Simulation summary

Compound & Symmetry & System & expt. & Method & Remark & Result \\
\hline
LuOsSi$_3$ & I4mm & same cell size and shape as LaOsSi$_3$ & - & optB86b-vdW & - & density of states within about 0.2 eV of the Fermi level 0.366 states/eV per atom \\
Au$_2$AlBSe$_4$ & I$\bar{4}$ & - & - & AK13 & - & computed smallest direct gap 1.108 eV \\
VS & Cm & same cell size and shape as NbS & - & DFT-LDA & - & density of states within about 0.2 eV of the Fermi level 1.011 states/eV per atom; mean Fermi velocity 1.363 10⁵ m/s; largest spin moment on one atom 0.045 μB \\
Mo$_2$RhAl & Pmmm & - & - & HSE06 hybrid DFT & doubtful: it includes the strain energy of another functional's geometry & formation energy -0.29 eV/atom \\
Ti$_3$NbC$_2$ & R$\bar{3}$m & - & - & GGA-PBEsol & - & lowest optical phonon at the zone centre (negative if imaginary) 179.0 cm⁻¹; resistivity from phonons at 300 K (in the basal plane) 30.40 μΩ cm; resistivity from phonons at 300 K (along c) 38.79 μΩ cm; electron-phonon coupling constant λ 0.489; electrons' mean free path at 300 K 3.860 nm \\
Zn$_2$GeO$_4$ & Cmmm & same cell size and shape as Zn$_2$SnO$_4$ & unstrained Zn2GeO4 (willemite, R-3): band gap 4.6 eV & HSE06 hybrid DFT & - & computed band gap 2.22 eV \\
AlCu & P6/mmm & +2.4% uniaxial strain along [1-100], other dimensions held & - & SevenNet-0 (machine-learned potential) & without LO-TO splitting & highest zone-center phonon 341 cm-1 \\
NbW & Cmmm & - & - & HSE06 hybrid DFT & doubtful: it includes the strain energy of another functional's geometry & formation energy -0.04 eV/atom \\
NaLiRaSnSe$_4$ & I$\bar{4}$ & +1.2% uniaxial deformation along [001] & - & r2SCAN meta-GGA & without LO-TO splitting & highest zone-center phonon 316 cm-1 \\
SnGeSi6 & Pmm2 & at 2 GPa & - & PET-OMAD-S (machine-learned potential) & - & volume 21.3 Å³/atom \\
B$_2$AsSb & R3m & - & - & r2SCAN meta-GGA & - & lowest optical phonon at the zone centre (negative if imaginary) 85.01 cm⁻¹ \\
gamma-InSe & R3m & - & - & r2SCAN+D3(BJ) & - & volume 29.6 Å³/atom \\